Relaxed structures from a DFT study of these cases:
- solid Ti(C5H4tBu)2Cl2; molecular crystal
- gaseous Ti(C5H4tBu)2Cl2

They can include metastable forms, forms that only their symmetry keeps from distorting, and reference structures, such as a clean host or a free molecule. Many lattices were held, and may come from another functional.

The crystal (TiC18H26Cl2), relaxed in rev-vdW-DF2 with the lattice free:
{"group": "P2_12_12_1", "cell": {"a": 10.337, "b": 12.907, "c": 13.007}, "sites": [["C", "4a", 0.0283, 0.4202, 0.1302], ["C", "4a", 0.0404, 0.4645, 0.5775], ["C", "4a", 0.0765, 0.489, 0.6797], ["C", "4a", 0.0853, 0.779, 0.6704], ["C", "4a", 0.0869, 0.7314, 0.1739], ["C", "4a", 0.088, 0.3305, 0.089], ["C", "4a", 0.0985, 0.4506, 0.2187], ["C", "4a", 0.1157, 0.3791, 0.5448], ["C", "4a", 0.1721, 0.4159, 0.711], ["C", "4a", 0.1924, 0.301, 0.1546], ["C", "4a", 0.1954, 0.3462, 0.6285], ["C", "4a", 0.2001, 0.3771, 0.2333], ["C", "4a", 0.207, 0.1766, 0.7148], ["C", "4a", 0.2203, 0.1341, 0.2437], ["C", "4a", 0.2211, 0.8096, 0.0324], ["C", "4a", 0.2251, 0.7524, 0.1357], ["C", "4a", 0.2302, 0.7991, 0.6529], ["C", "4a", 0.2481, 0.1391, 0.0534], ["Cl", "4a", 0.1055, 0.5597, 0.9594], ["Cl", "4a", 0.1616, 0.6264, 0.4506], ["H", "4a", 0.0294, 0.0064, 0.9688], ["H", "4a", 0.0312, 0.8524, 0.6644], ["H", "4a", 0.0337, 0.8052, 0.1802], ["H", "4a", 0.0343, 0.6802, 0.1208], ["H", "4a", 0.036, 0.5502, 0.7273], ["H", "4a", 0.0463, 0.7242, 0.6134], ["H", "4a", 0.0543, 0.9605, 0.4027], ["H", "4a", 0.0588, 0.2912, 0.0189], ["H", "4a", 0.0678, 0.7474, 0.7479], ["H", "4a", 0.0776, 0.5157, 0.2692], ["H", "4a", 0.0877, 0.6962, 0.2511], ["H", "4a", 0.1095, 0.1553, 0.6877], ["H", "4a", 0.1135, 0.3448, 0.4684], ["H", "4a", 0.1187, 0.1114, 0.2319], ["H", "4a", 0.1442, 0.1226, 0.043], ["H", "4a", 0.1689, 0.8834, 0.042], ["H", "4a", 0.1707, 0.7639, 0.9732], ["H", "4a", 0.1804, 0.1719, 0.5052], ["H", "4a", 0.1986, 0.2144, 0.7905], ["H", "4a", 0.2, 0.9354, 0.5585], ["H", "4a", 0.215, 0.4118, 0.7873], ["H", "4a", 0.217, 0.8187, 0.4854], ["H", "4a", 0.2203, 0.9366, 0.7497], ["H", "4a", 0.2275, 0.1762, 0.317], ["H", "4a", 0.2317, 0.6218, 0.7971], ["H", "4a", 0.236, 0.895, 0.2242], ["Ti", "4a", 0.2403, 0.475, 0.0806]]}

A free molecule (18 C, 2 Cl, 26 H and 1 Ti atoms), relaxed in rev-vdW-DF2:
47
pbc="F F F"
H 3.334 -4.034 1.872
H 3.832 -2.44 2.504
H 3.88 -2.757 0.75
H 1.109 -3.921 2.978
H 0.071 -2.476 2.833
H 1.614 -2.391 3.73
H 0.144 -2.869 0.248
H 1.212 -4.271 0.533
H 1.732 -2.984 -0.573
H -2.093 3.784 -0.62
H -3.645 3.829 -1.497
H -2.12 3.759 -2.409
H -3.07 1.762 0.684
H -3.622 0.323 -0.201
H -4.553 1.84 -0.314
H -4.451 1.87 -2.806
H -3.587 0.31 -2.765
H -2.892 1.687 -3.66
H 3.019 1.854 -0.133
H 1.982 2.256 2.32
H 1.949 1.1 -2.183
H 0.787 -1.339 -1.877
H 2.858 -0.792 -0.668
H 1.112 -0.094 3.258
H 0.061 2.959 -1.771
H -1.806 -0.946 -1.343
Cl -1.259 -0.685 1.41
Cl -0.441 2.675 1.205
C 3.315 -2.949 1.676
C 1.112 -2.827 2.852
C 1.191 -3.182 0.367
C -2.63 3.402 -1.499
C -3.536 1.419 -0.25
C -3.454 1.403 -2.756
C 1.851 -2.464 1.556
C -2.721 1.869 -1.475
C 2.598 1.091 0.517
C 2.077 1.299 1.818
C 0.907 0.907 -1.946
C 0.3 -0.373 -1.785
C 2.503 -0.304 0.237
C 1.626 0.058 2.313
C -0.096 1.884 -1.757
C -1.077 -0.162 -1.527
C 1.917 -0.958 1.351
C -1.342 1.232 -1.517
Ti 0.303 0.648 0.322
